DFT results

DFT (r2SCAN) gives vacancy-mediated migration of Y in Al₃Ru₂ [I4/mmm, #139] (occupying the Ru lattice site, associated with a missing Ru atom) a μ(Y) at the transition state of 0 μ_B, a saddle-point relaxation volume of 18.6 Å^3, a shortest Y–Ru separation in the transition-state geometry of 2.68 angstrom and a shortest Y–Al separation in the transition-state geometry of 2.76 angstrom.